{"formula": "rhombohedral cadmium selenide", "sg": "R3m", "measured": "CdSe (phase not stated): band gap 1.74 eV (bulk material)", "xc": "HSE06 hybrid DFT", "calculated band gap [eV]": 1.58}
{"formula": "tetragonal Mg2Y3Sc", "sg": "P4/mmm", "case": "+3% uniaxial strain along [100]", "xc": "optB88-vdW", "calculated band gap [eV]": 0.00}
{"formula": "monoclinic La2HfZrO7", "sg": "Cm", "case": "at 10 GPa", "xc": "DD-PBE0", "calculated band gap [eV]": 4.95}
{"formula": "triclinic Sc4La3BiO12", "sg": "P1", "case": "+1% biaxial strain in the (001) plane", "xc": "DFT (PBEsol)", "calculated band gap [eV]": 3.34}
{"formula": "rhombohedral Ag2SrSnCl6", "sg": "R3", "xc": "HSE06 hybrid DFT", "calculated band gap [eV]": 4.28}
{"formula": "orthorhombic Ra4TeSeF4", "sg": "Cmmm", "xc": "sX-LDA", "calculated band gap [eV]": 3.16}
{"formula": "monoclinic zinc molybdate", "sg": "P2/c", "case": "+3% uniaxial strain along [001]", "measured": "unstrained ZnMoO4 (wolframite, P2/c): band gap 3.22 eV", "xc": "DFT-LDA", "calculated band gap [eV]": 2.07}
{"formula": "monoclinic strontium tungstate", "sg": "P2/c", "xc": "HSE06 hybrid DFT", "calculated band gap [eV]": 4.28}